First-principles data

r²SCAN+rVV10 predicts that initially clean Ag(111) after adsorption of 20.8 F atoms per nm² (simulation cell with a 0.86 nm² cross-section parallel to the surface) (remark: a rebuilt layer, which a real surface needn't reach) has a pre-modification mean Bader charge of surface Ag that becomes bonded to 3 added F of 0.01 e, a mean Bader charge of surface Ag bonded to 3 added F, after modification of 0.35 e, an average initial length of the Ag–Ag back bonds left unbroken by the modification, for surface Ag atoms that bond to 3 added F of 2.881 Å and an avg. Ag-Ag back bond length, modified surface, intact bonds, surface Ag with 3 added F of 2.866 Å.
r²SCAN+rVV10 gives initially clean W(110) after adsorption of 10.6 I atoms per nm² (simulation cell with a 0.85 nm² cross-section parallel to the surface) (remark: a rebuilt layer, which a real surface needn't reach) a pre-modification mean Bader charge of surface W that becomes bonded to 1 added I of -0.07 e, a mean Bader charge of surface W bonded to 1 added I, after modification of 0.15 e, an average initial length of the W–W back bonds left unbroken by the modification, for surface W atoms that bond to 1 added I of 2.717 Å and an avg. W-W back bond length, modified surface, intact bonds, surface W with 1 added I of 2.724 Å.
r²SCAN+rVV10 predicts that hydroxylated α-Al2O3(1-102), with 4.1 terminal OH and 4.1 bridging OH per nm², after adsorbing 1.6 HCl per nm² (simulation cell with a 1.22 nm² cross-section parallel to the surface) (remark: the starting surface has a lower form) has a pre-modification mean Bader charge of surface Al that becomes bonded to 1 added Cl of 2.60 e, a mean Bader charge of surface Al bonded to 1 added Cl, after modification of 2.58 e, an average initial length of the Al–O back bonds left unbroken by the modification, for surface Al atoms that bond to 1 added Cl of 1.969 Å and a d$_{bb}$(Al–O), mean over intact back bonds, after modification, surface Al bonded to 1 added Cl of 1.920 Å.
r²SCAN+rVV10 predicts that HBr-treated MoO$_{3}$(010) (alpha phase, bare before treatment, 5.4 molecules adsorbed per nm²) (simulation cell with a 1.29 nm² cross-section parallel to the surface) (remark: a rebuilt layer, which a real surface needn't reach; the slab may be too thin) has a pre-modification mean Bader charge of surface Mo that becomes bonded to 1 added Br of 2.80 e, a mean Bader charge of surface Mo bonded to 1 added Br, after modification of 2.66 e, an average initial length of the Mo–O back bonds left unbroken by the modification, for surface Mo atoms that bond to 1 added Br of 1.953 Å and a d$_{bb}$(Mo–O), mean over intact back bonds, after modification, surface Mo bonded to 1 added Br of 1.923 Å.
r²SCAN+rVV10 predicts that tetragonal SrTiO$_{3}$(001) with a SrO top layer, originally bare, after O-to-F substitution of 5.0 O per nm² at 2 F per replaced O (simulation cell with a 1.21 nm² cross-section parallel to the surface) (remark: a rebuilt layer, which a real surface needn't reach) has a pre-modification mean Bader charge of surface Sr that becomes bonded to 4 added F of 1.61 e, a mean Bader charge of surface Sr bonded to 4 added F, after modification of 1.68 e, an average initial length of the Sr–O back bonds left unbroken by the modification, for surface Sr atoms that bond to 4 added F of 2.644 Å and a d$_{bb}$(Sr–O), mean over intact back bonds, after modification, surface Sr bonded to 4 added F of 2.724 Å.
r²SCAN+rVV10 gives initially bare GaAs(110), after adsorbing 11.8 H per nm² (1.35 nm² cell) (remark: a rebuilt layer, which a real surface needn't reach) a pre-modification mean Bader charge of surface Ga that becomes bonded to 1 added H of 0.68 e, a mean Bader charge of surface Ga bonded to 1 added H, after modification of 0.89 e, an average initial length of the Ga–As back bonds left unbroken by the modification, for surface Ga atoms that bond to 1 added H of 2.416 Å and a d$_{bb}$(Ga–As), mean over intact back bonds, after modification, surface Ga bonded to 1 added H of 2.461 Å.
r²SCAN+rVV10 gives initially bare 4H-SiC(11-20), after adsorbing 11.2 HF per nm² (1.07 nm² cell) (remark: a rebuilt layer, which a real surface needn't reach) a pre-modification mean Bader charge of surface C that becomes bonded to 1 added H of -2.79 e, a mean Bader charge of surface C bonded to 1 added H, after modification of -2.24 e, an average initial length of the C–Si back bonds left unbroken by the modification, for surface C atoms that bond to 1 added H of 1.818 Å and a d$_{bb}$(C–Si), mean over intact back bonds, after modification, surface C bonded to 1 added H of 1.860 Å.
r²SCAN+rVV10 gives the initially bare monoclinic WO$_{3}$ (001) surface after exchanging 1.8 O nm⁻² for 2 Br apiece (simulation cell with a 1.08 nm² cross-section parallel to the surface) a pre-modification mean Bader charge of surface W that becomes bonded to 1 added Br of 3.12 e, a mean Bader charge of surface W bonded to 1 added Br, after modification of 3.02 e, an average initial length of the W–O back bonds left unbroken by the modification, for surface W atoms that bond to 1 added Br of 1.929 Å and a d$_{bb}$(W–O), mean over intact back bonds, after modification, surface W bonded to 1 added Br of 1.913 Å.